DFT results

Calculations on cation–anion codoped Pca2₁ Hf$_{0.5}$Zr$_{0.5}$O$_2$ (La on 3.12% of cation sites, H on 1.56% of anion sites) (stress-free, one quasi-random Zr16Hf15LaO63H cell) with HSE06 (remark: not checked against measurements) yield a Hill average of the bulk modulus, K$_H$ of 208 GPa and a G$_{VRH}$ of 109 GPa.
With r2SCAN+rVV10, we obtain for t-Hf$_{0.5}$Zr$_{0.5}$O$_2$ (space group P42/nmc) co-doped with 3.12% Ga and 3.12% Sc on cation sites plus 1.56% compensating V_O per O site (stress-free, one quasi-random Hf15Zr15GaScO63 cell) (remark: not checked against measurements; the tetragonal cell is distorted, and is tetragonal only on average) a Hill average of the bulk modulus, K$_H$ of 188 GPa and a G$_{VRH}$ of 56 GPa.
Calculations on polar o-Hf$_{0.5}$Zr$_{0.5}$O$_2$ co-doped on the cation sublattice with Ga (6.25%) and P (6.25%) (stress-free, one quasi-random Hf14Zr14Ga2P2O64 cell) with LDA (remark: not checked against measurements) yield a Hill average of the bulk modulus, K$_H$ of 199 GPa and a G$_{VRH}$ of 88 GPa.